First-principles data

At the DFT (LDA) level, Zr<sub>2</sub>MoAu (Fm-3m) (+2% (001) biaxial strain) shows a D(E) averaged from about 0.2 eV below to about 0.2 eV above E<sub>F</sub> of 0.821 states/eV per atom and an average Fermi velocity of 3.881 10⁵ m/s.
At the DFT (PBEsol) level, MgY<sub>2</sub>Sc (P4/mmm) (remark: doubtful: it relaxed to a cell whose proportions differ from the given one's by over 8%) shows an incompressibility of 44 GPa.
At the HISS level, Zr2PdAl3 (R-3m) shows a lowest Γ-point phonon frequency excluding acoustic modes (imaginary reported as negative) of 125.3 cm^-1.
At the hybrid DFT (HSE06) level, YHfB<sub>4</sub> (P6/mmm) (remark: without LO-TO splitting) shows a maximum zone-center phonon frequency (no LO-TO splitting) of 786 cm^-1.
According to AM05, Hf2TiGeC4 (P3m1) has a calculated minimum direct band gap of 1.018 eV.
According to DFT (PBEsol), AgPt (P4/nmm) has a c<sub>13</sub> of 153.3 GPa, a c<sub>33</sub> of 230.7 GPa, a c<sub>44</sub> of 70.62 GPa, a Poisson's ratio ν<sub>H</sub> in the Hill approximation of 0.354, an aggregate compressional wave velocity V<sub>P</sub> of 4.078 km/s and a transverse elastic wave velocity in the polycrystal of 1.936 km/s.
At the hybrid DFT (HSE06) level, Mg<sub>2</sub>ZrO<sub>4</sub> (C2/m) shows a calculated energy gap of 5.58 eV.
At the HSE03 level, Ni<sub>2</sub>Ga<sub>2</sub>Sn (P-3m1) (-1.5% (0001) biaxial strain) shows a volume of 14.9 Å^3/atom.
According to PET-MAD-S 1.6 (machine-learned potential), Cd<sub>2</sub>HgZnSe<sub>3</sub>S (Pmm2) (+2.4% (001) biaxial strain) has a volume of 26.8 Å^3/atom.
At the PBEsol+U level, ScAuO<sub>2</sub> (R-3m) shows a direction-averaged hole mass m<sub>h</sub> (harmonic mean) of 0.375 mₑ, a polycrystalline shear modulus in the Voigt-Reuss-Hill approximation of 42.62 GPa, a VRH-averaged elastic modulus E of 117.2 GPa, a c<sub>11</sub> of 219.9 GPa and a c<sub>12</sub> of 80.58 GPa.
At the hybrid DFT (HSE06) level, Pt<sub>2</sub>CuLi (Pmmm) shows a lowest Γ-point phonon frequency excluding acoustic modes (imaginary reported as negative) of 45.40 cm^-1.
According to DFT (r2SCAN), hexagonal Ti3AsN2 (P6_3/mmc, #194) (lattice fixed to that of Ti3AuN2) has a calculated energy gap of 0.00 eV.